DFT results

* acetic-acid-assisted wet-etch step in which water cleaves the Si-O bond of Si(OSiH$_{3}$)$_{2}$F-OSiH$_{3}$, a cluster representing SiO$_{2}$, plus 3 explicit H2O, etchant conc. 1 M, proceeding associatively: r²SCAN-D4/SMD//B3LYP-D4 (remark: this method missed its lab check; the change with temperature is unreliable) log10 of the Eyring rate per bond in s⁻¹ (80 °C, 1 mol/L of etchant) 3.1
* near-interface N vacancy in Al$_{2}$SiO$_{5}$/GaN(0001), in GaN, 6.1 Å from interface 2 (GaN (000$\bar{1}$), N face, against Al$_{2}$SiO$_{5}$), 4 Ga neighbours: HSE06 (remark: one site in one model) net spin moment (charge state +3) 0.00 μB, shortest distance across the vacancy, Ga-Ga (charge state +3) 3.64 Å